| Compound | Symmetry | System | Functional | Result |
|---|---|---|---|---|
| IrCoNi2Al4 | No. 166 | point defect Ru_Ir, 1/4 substitution | r2SCAN | D(E) averaged from about 0.4 eV below to about 0.4 eV above E_F 0.317 states/eV per atom; spin polarisation in the vicinity of the Fermi level -10.83 %; total spin moment per cell 8.055 Bohr magnetons; max. atomic spin moment m_s 1.262 Bohr magnetons |
| BaCu4O4 | No. 125 | - | PBEsol | D(E) averaged from about 0.4 eV below to about 0.4 eV above E_F 0.819 states/eV per atom; spin polarisation in the vicinity of the Fermi level -23.61 %; max. atomic spin moment m_s 0.310 Bohr magnetons |
| Ca5Mg | P4/mmm | - | r2SCAN | D(E) averaged from about 0.4 eV below to about 0.4 eV above E_F 0.998 states/eV per atom |
| Nb3B2 | No. 127 | point defect Pb_Nb (12-fold site), 8.33% Pb doping | PBEsol | D(E) averaged from about 0.4 eV below to about 0.4 eV above E_F 0.384 states/eV per atom |